DFT results

## NaLi$_2$GaP$_2$ [#122], pair: Li Na
a learned potential results
energy cost of the most favorable two-atom site exchange (ML potential): 0.10 eV
energy above this structure of the most favorable alternative small-cell ordering from a machine-learned interatomic potential: 4 meV/atom

## MnPt(CN)$_3$ [#2], pair: C N
a learned potential results
energy cost of the most favorable two-atom site exchange (ML potential): 0.74 eV
energy above this structure of the most favorable alternative small-cell ordering from a machine-learned interatomic potential: 46 meV/atom

## Ta$_4$BeB$_7$ [#187], pair: B Be
a learned potential results
energy cost of the most favorable two-atom site exchange (ML potential): -0.01 eV
energy above this structure of the most favorable alternative small-cell ordering from a machine-learned interatomic potential: -1 meV/atom

## Ca2MnCuSi2 [P4/nmm], pair: Cu Mn
a learned potential results
energy cost of the most favorable two-atom site exchange (ML potential): 0.11 eV
energy above this structure of the most favorable alternative small-cell ordering from a machine-learned interatomic potential: -11 meV/atom

## CrFe$_2$Co$_2$B$_5$ [#11], pair: Co Fe
a learned potential results
energy cost of the most favorable two-atom site exchange (ML potential): 0.09 eV
energy above this structure of the most favorable alternative small-cell ordering from a machine-learned interatomic potential: 1 meV/atom